Computed values

r2SCAN+U gives Mg6FeO8 [Fm-3m] a density of 3.76 g/cm³.

r²SCAN predicts that Zr4MoC5 [R3m] (no spin) has a density of 6.94 g/cm³, a cohesive energy of 7.43 eV/atom and a states at Fermi level of 0.112 per eV per atom.

r²SCAN gives CaAg2Zn3 [P6/mmm] a density of 6.80 g/cm³, an energy above competing phases of -1 meV/atom, a cohesive energy of 2.27 eV/atom and a states at Fermi level of 0.39 per eV per atom.

r²SCAN predicts that Ba3Sc2TiO8 [P4/mmm] (no spin) has a density of 5.50 g/cm³ and a cohesive energy of 6.37 eV/atom.

r²SCAN gives RbAl2Ge2 [P-3m1] a density of 3.63 g/cm³, an energy above competing phases of 30 meV/atom, a cohesive energy of 3.28 eV/atom and a states at Fermi level of 0.34 per eV per atom.

r²SCAN predicts that Mn3Ni5 [P4/mmm] has a density of 8.28 g/cm³, an energy above competing phases of 27 meV/atom, a cohesive energy of 4.34 eV/atom and a states at Fermi level of 0.42 per eV per atom.

r²SCAN gives Cu2TiTe3 [C2/m] a density of 6.51 g/cm³, an energy above competing phases of -19 meV/atom, a cohesive energy of 3.70 eV/atom and a states at Fermi level of 0.03 per eV per atom.

r2SCAN+rVV10 gives chalcopyrite LiInTe2 [I-42d] a density of 4.79 g/cm³, an energy above competing phases of -31 meV/atom and a cohesive energy of 3.07 eV/atom. Measurements on it find a density of 4.87 g/cm³ (tetragonal).

r²SCAN predicts that BaPb4Zr5O15 [Cm] has a density of 7.48 g/cm³, an energy above competing phases of 33 meV/atom and a cohesive energy of 6.26 eV/atom.

r²SCAN gives BiInO4 [Cmmm] a density of 8.03 g/cm³, an energy above competing phases of 27 meV/atom, a cohesive energy of 3.97 eV/atom and a states at Fermi level of 0.01 per eV per atom.

r²SCAN predicts that Ca16AuSi7O32 [Cm] has a density of 3.29 g/cm³, an energy above competing phases of 54 meV/atom and a cohesive energy of 5.97 eV/atom.

r2SCANh gives CaGaP [Pnma] a density of 3.59 g/cm³ and an energy above competing phases of 16 meV/atom.

r²SCAN gives Co12Ni17 [I-43m] a density of 9.04 g/cm³, an energy above competing phases of 82 meV/atom, a cohesive energy of 4.62 eV/atom and a states at Fermi level of 0.79 per eV per atom.

vdW-DF3-opt2 predicts that HgAl2Se2 [R-3m] has a density of 5.04 g/cm³ and an energy above competing phases of 32 meV/atom.

r2SCAN+rVV10 gives Ni2CrTe3 [P2_1/m] a density of 6.91 g/cm³, an energy above competing phases of 54 meV/atom, a cohesive energy of 3.72 eV/atom and a states at Fermi level of 0.41 per eV per atom.

r2SCAN+rVV10 predicts that Ag2BeSnS4 [I-4] has a density of 4.68 g/cm³, an energy above competing phases of 18 meV/atom and a cohesive energy of 3.79 eV/atom.

r²SCAN predicts that Zr5Sb3As [P6_3/mcm] has a density of 7.76 g/cm³, an energy above competing phases of 23 meV/atom, a cohesive energy of 5.27 eV/atom and a states at Fermi level of 0.64 per eV per atom.

r2SCAN+rVV10 gives Zn4Se3S [P-43m] a density of 5.09 g/cm³, an energy above competing phases of 7 meV/atom and a cohesive energy of 3.10 eV/atom.

HSEsol gives Pb7CdAl16Te32 [I422] a density of 5.85 g/cm³ and an energy above competing phases of 29 meV/atom.

r2SCAN+rVV10 predicts that CrPSe4 [C2/m] has a density of 4.70 g/cm³, an energy above competing phases of -40 meV/atom and a cohesive energy of 3.44 eV/atom.

r²SCAN predicts that Lu3Ni2Ga4 [Pnma] has a density of 9.69 g/cm³, an energy above competing phases of 27 meV/atom, a cohesive energy of 4.41 eV/atom and a states at Fermi level of 0.46 per eV per atom.

r²SCAN predicts that Hf11N12 [P-1] has a density of 12.87 g/cm³, an energy above competing phases of -1 meV/atom, a cohesive energy of 7.45 eV/atom and a states at Fermi level of 0.22 per eV per atom.

r2SCAN+U+rVV10 predicts that V6O11 [P-1] has a density of 4.69 g/cm³ and an energy above competing phases of 1 meV/atom.

r²SCAN predicts that BaSeO4 [I41/a] has a density of 4.88 g/cm³, an energy above competing phases of 23 meV/atom and a cohesive energy of 4.51 eV/atom.